DFT results

Calculations on the Li–Fe complex (Li_Ga–Fe_Ga) in GaN (gallium nitride) (charge -2, spin 5/2, about Cs symmetry, nucleus: Ga with 4 N at 1.88 to 1.98 Å, 3.15 Å from the atom with the most spin, mean of 2 alike) with HSE06 (remark: the isotropic part lacks core polarization) yield an isotropic ⁶⁹Ga hyperfine coupling a of 5.88 MHz and an axial ⁶⁹Ga hyperfine coupling b (A∥ = a + 2b) of 0.84 MHz.